Computed values

1. a free-standing (111) film of 5 cation layers cut from polar orthorhombic (Pca21) Hf0.5Zr0.5O2, polar axis c, Hf and Zr in alternate planes, at +1.5% biaxial strain, with 1 × (OH⁻ added on the positive face and H⁺ added on the negative face) per 47 Å² cell: one-shot HSE06 on r2SCAN+rVV10 orbitals and geometries (remark: not checked against measurements; sensitive to the arrangement of H) change in ionisation energy from the bare film (from the bulk band edge, mean of both faces) -0.63 eV
2. a free-standing (010) film of 4 cation layers cut from polar orthorhombic (Pca21) HfO2, polar axis c, with 2 H2O taken up on each face per 26 Å² cell: one-shot HSE06 on r2SCAN+rVV10 orbitals and geometries (remark: not checked against measurements; sensitive to the arrangement of H) change in ionisation energy from the bare film (from the bulk band edge, mean of both faces) -0.59 eV
3. vacuum-separated ZrO2 (010) slab containing 6 cation planes and constructed from the non-centrosymmetric orthorhombic structure (space group Pca2_1), polar c axis, coverage of 2 HF per 27 Å² on each face: one-shot HSE06 on r2SCAN+rVV10 orbitals and geometries (remark: not checked against measurements; sensitive to the arrangement of H) change in ionisation energy from the bare film (from the bulk band edge, mean of both faces) -0.44 eV